Simulation summary

PBE0-D3(BJ) run on gas-phase reaction WO2F2 + NH3 → WO2F(NH2) + HF (remark: not checked against measurements; the saddle lies below the separated products; the barrier from the reactants' complex may be much higher) finished: one-step enthalpic barrier at 298 K, measured from the isolated reactants = 26.4 kJ mol⁻¹, ΔS_act at 298 K, 1 bar (one step, reactants at infinite separation) = -146 J/(mol K)
PBEsol on HSE06 geometries run on monoclinic HZO (HfZrO4) [Pc], vacancy on the hafnium sublattice, polar orthorhombic phase, Hf and Zr in alternate (001) planes, charge -1, spin 1/2, about C1 symmetry, nucleus: Zr with 7 O at 2.07 to 2.42 Å, 3.26 Å from the atom with the most spin (remark: the state is in doubt; the isotropic part is numerically unsure by about 3 MHz; the isotropic part lacks core polarization) finished: ⁹¹Zr isotropic hyperfine coupling constant = 3.67 MHz
r2SCAN-D4//ωB97X-D3(BJ) run on gas-phase dissociative ionization e⁻ + BF3(thf) → BF2(thf) + F⁺ + 2 e⁻, thf: tetrahydrofuran (remark: not checked against measurements) finished: 0 K thermochemical threshold energy = 24.77 eV
DFT-r2SCAN run on cubic iridium (Ir) [Fm-3m], isolated 1.73 nm thick (100) slab, conduction along [001] at 300 K, 9 atomic planes thick (remark: not checked against measurements) finished: ballistic conductance per unit width = 36.5 G₀/nm, area-normalized ballistic conductance = 1.63 ×10¹⁵ S/m², ballistic conductance per area normalized to the bulk value = 0.806, σ/σ_bulk (same constant τ) = 0.659
DFT-r2SCAN run on amorphous indium-gallium oxide (1:1 In:Ga), In atom (bonded to 6 O; 2.89 Å from the defect) at an O vacancy holding two H (charge +2; as one H on metal and a hydroxyl; the missing O was bonded to 1 In and 2 Ga; nearest metals Ga at 1.8 Å, Ga at 1.9 Å, In at 2.4 Å, Ga at 3.4 Å and In at 3.8 Å) (remark: such values missed their lab check, which had only other elements; a learned potential made the glass) finished: ¹¹⁵In NMR quadrupolar coupling parameter C_Q = 194 MHz, EFG asymmetry parameter η = 0.89
rev-vdW-DF2 run on the reaction SiH3N(C(CH3)(NCH3))(CH3)* → SiH2N(C(CH3)(NCH3))(CH3)* + H* on Ni-terminated δ-Ni2Si(100) (axes b < a < c) (remark: not checked against measurements) finished: surface reaction energy ΔE, each adsorbate in its own cell = -0.35 eV
r2SCAN+rVV10 with PBEsol's Born charges and ε∞ run on Ruddlesden-Popper-type Sr2TiO4, (001) film at -3% biaxial strain, space group Cmce, the ideal Ruddlesden-Popper cell's axes a ≤ b, single domain at 0 K and fixed strain (remark: this method missed its lab check) finished: mean static relative permittivity = 33.7, static dielectric constant εs normal to the film plane = 23.4, static κ along the a axis = 38.9, static dielectric constant along b = 38.9, zero-frequency relative permittivity for E ∥ c = 23.4
PBEsol on HSE06 geometries run on Si2N2O [Cmc21], interstitial H, charge 0, spin 1/2, about Cs symmetry, nucleus: O with 2 Si at 1.62 to 1.63 Å, 2.81 Å from the atom with the most spin (remark: this charge is never the stable one) finished: ¹⁷O isotropic hyperfine coupling constant = -0.25 MHz, anisotropic ¹⁷O hyperfine coupling constant b (A∥ = a + 2b) = -1.04 MHz, quadrupolar coupling constant χ of oxygen-17 = -5.09 MHz, spin density integrated over the atom's Voronoi cell = 0.006 electrons
PBEsol on r2SCAN+rVV10 geometries run on a shorted capacitor of wurtzite Al0.67Sc0.33N (0001) between Pt(111) electrodes, 8 cation planes thick, ordered alloy with zigzag chains of the rarer cation, fcc Pt strained to fit the film, abrupt single-domain model, with 1/3 N removed for each outermost cation at its top interface, polarized away from the top interface (remark: not checked against measurements) finished: shift in the top-electrode electron injection barrier, referenced to the stoichiometric interface = -0.21 eV
r2SCAN-D4/SMD//B3LYP-D4 run on Si–O bond cleavage in Si(OH)3-OSi(OH)3 (SiO2 cluster model) by HO2⁻ in aqueous solution with the anion's O–O bond left intact, 3 extra explicit H2O, [etchant] = 1 M, associative pathway (remark: this method missed its lab check) finished: Gibbs free energy of the reactant complex relative to the separated reactants at 25 °C = -33.1 kJ mol⁻¹, Gibbs free energy of the first transition state (Si-O bond formation and H transfer) relative to the separated reactants at 25 °C = 9.6 kJ mol⁻¹, relative Gibbs energy of the intermediate adduct (25 °C, separated reactants taken as zero) = -10.9 kJ mol⁻¹, ΔG(isolated reactants → transition state 2) for cleavage of the Si–O bond at 25 °C = 26.1 kJ mol⁻¹, ΔG of the product complex vs. separated reactants (25 °C) = -8.8 kJ mol⁻¹
ωB97X-D3(BJ) run on gas-phase protolysis Ir(acac)(CO)2 + HI → IrI(CO)2 + Hacac, Hacac: acetylacetone (enol), acac: acetylacetonate finished: entropy of reaction at 298 K and 1 bar = 59.8 J/(mol K), ΔZPVE from reactants to products = 10.4 kJ mol⁻¹
DFT-PBEsol run on orthorhombic titanium monosilicide (TiSi) [Pnma], platinum dopant on a silicon site (remark: not checked against measurements) finished: relative formation energy of Pt (most stable site = 0) under extreme Ti-rich conditions, at which a native defect forms at no energy cost = 0.00 eV, relative formation energy of Pt (most stable site = 0) under extreme Si-rich conditions, at which a native defect forms at no energy cost = 2.55 eV, formation energy relative to the most stable Pt site, at the midpoint of the chemical potential range = 0.00 eV
DD-PBE0 on HSE06 geometries run on low quartz (silica), phosphorus dopant on a silicon site next to an arsenic dopant on a silicon site, charge +1, spin 1/2, about C1 symmetry, nucleus: O with 1 P at 1.52 Å and 1 As at 2.01 Å, 2.01 Å from the atom with the most spin (remark: this charge is never the stable one) finished: ¹⁷O isotropic hyperfine coupling constant = -178 MHz, anisotropic ¹⁷O hyperfine coupling constant b (A∥ = a + 2b) = -38.0 MHz, quadrupolar coupling constant χ of oxygen-17 = -6.25 MHz, spin density integrated over the atom's Voronoi cell = 0.224 electrons
B2GP-PLYP-D3(BJ)//ωB97X-D3(BJ) run on splitting of a free HCS molecule into neutral CS and H fragments (remark: not checked against measurements) finished: bond cleavage energy at 0 K = 2.17 eV
DFT-r2SCAN run on amorphous 3:1:2 indium-gallium-zinc oxide, Ga atom (bonded to 4 O at 1.83 to 1.90 Å) (the lower in coupling of 2 such), pristine structure from quench run 7 (remark: such values missed their lab check; a learned potential made the glass) finished: NQCC C_Q for Ga-71 = 12.6 MHz, EFG asymmetry parameter η = 0.74
TASK on r2SCAN geometries run on InAs (F-43m) with Si on 1.56% of the In sites (2.8×10²⁰ cm⁻³), periodic array of neutral dopants, at the undoped r2SCAN+rVV10 lattice, no spin-orbit coupling (remark: not checked against measurements; the sampled k-points may miss some valleys) finished: penetration of the Fermi level into the conduction band of the impurity-free host with as many electrons in a uniform positive background = 1.133 eV
LDA on r2SCAN+rVV10 geometries run on Sc in place of Al paired with O in place of N at the 180° domain wall on (10-10) in wurtzite AlN, the zigzag inversion boundary IDB*, charge +1, defect at (0.333, 0.667, 0) and (-0.333, 0.333, 0) of the non-polar parent's cell, one defect per 185 Å² of wall, wall moving held flat (remark: not checked against measurements; the path didn't fully converge; uncorrected for its images' field, which can attract the wall) finished: overall barrier to wall passage through the defect, lower-barrier direction = 6.027 eV, overall energy barrier for the domain wall to pass the defect, harder direction = 6.034 eV
PBEsol on HSE06 geometries run on InGaZnO4 [P2/m], Ga on Zn's site next to Zn on Ga's site, Ga and Zn ordered in rows, charge +1, spin 1/2, about C1 symmetry, nucleus: Zn with 4 O at 1.93 to 2.05 Å, part of the defect, 2.49 Å from the atom with the most spin (remark: the isotropic part lacks core polarization) finished: a_iso(⁶⁷Zn) = -14.4 MHz, ⁶⁷Zn anisotropic hyperfine constant b (A∥ = a + 2b) = 4.03 MHz
r2SCAN ΔSCF on r2SCAN+rVV10 geometries run on GaN(0001) with 0.75 ML OH and 0.25 ML H2O together capping every top Ga atom, surface Ga atom (bonded to O and 3 N; 1.8 Å below the surface's top heavy atom; one of 12 alike) (remark: its lab check passed, but had no case like this; the slab has an unscreened polarization field; the surface is metastable, as it has a lower form; its calibration, in a metal, may not carry over) finished: Ga 2p3/2 binding energy (referenced to the vacuum level, calibrated to one measured line) = 1122.17 eV
r2SCAN+rVV10 + harmonic transition-state theory on rescaled r2SCAN geometries and vibrations run on trigonal ditungsten carbide (W2C) [P-31m], H_i diffusion, without tunneling correction, along the fastest diffusion direction, parallel to the (001) plane, p(H2) = 1 bar, dilute-solution approximation, compound formation ignored (remark: not checked against measurements; reaching this path from the most stable site may cost more) finished: log10 P (permeability in atoms/m/s, T = 100 °C) = 5.9, log10 P (permeability in atoms/m/s, T = 400 °C) = 11.7, log10 P (permeability in atoms/m/s, T = 800 °C) = 14.3
scalar-relativistic LDA run on single gas-phase pair of neutral N and In atoms, lowest electronic state found, classical scattering, repulsive part of the potential, vs. center-of-mass energy (remark: not checked against measurements) finished: cross section for momentum transfer at an energy of 100 eV = 2.75 Å², cross section for momentum transfer at an energy of 300 eV = 1.62 Å², cross section for momentum transfer at an energy of 1000 eV = 0.808 Å², cross section for momentum transfer at an energy of 3000 eV = 0.361 Å²
DFT-r2SCAN run on amorphous gallium-zinc oxide (1:1 Ga:Zn), O atom (bonded to 1 Ga and 2 Zn; to 2 Ga and 2 Zn without the defect; 2.00 Å from the defect) at interstitial H (charge +1; as a hydroxyl; nearest metals Zn at 2.4 Å, Zn at 2.4 Å, Zn at 2.5 Å, Ga at 2.6 Å and Ga at 2.7 Å) (remark: such values missed their lab check; a learned potential made the glass; includes a lasting rearrangement of the glass; the sign means little, as η is near 1) finished: ¹⁷O quadrupole coupling C_Q (eQV_zz/h) = -2.89 MHz, EFG asymmetry parameter η = 0.91
r2SCAN+rVV10//rev-vdW-DF2 run on the reaction CH3CCH3* → CH3CCH2* + H* on Si-terminated tetragonal WSi2(112) (remark: not checked against measurements) finished: surface reaction energy ΔE, each adsorbate in its own cell = -0.35 eV
optB88-vdW//rev-vdW-DF2 run on CO adsorbed on Al/Sc-terminated Al3Sc(111), surface cell area 1.16 nm² (remark: not checked against measurements; at best metastable in rev-vdW-DF2) finished: mean adsorption energy per adsorbate at 0.9 per nm² (negative values mean binding) = -1.17 eV, mean adsorption energy per adsorbate at 12.1 per nm² (negative values mean binding) = -0.74 eV, mean adsorption energy per adsorbate at 13.8 per nm² (negative values mean binding) = -0.67 eV